Task: estimate the PBEsol on HSE06 geometries result for a Ru_Al center in alpha-aluminum(III) oxide in R-3c (charge -2, spin 1/2, about C1 symmetry, nucleus: Ru with 6 O at 2.10 to 2.30 Å, part of the defect and with the most spin) (remark: not checked against measurements; this charge is never the stable one).
Answer: ¹⁰¹Ru quadrupole coupling constant CQ -147 MHz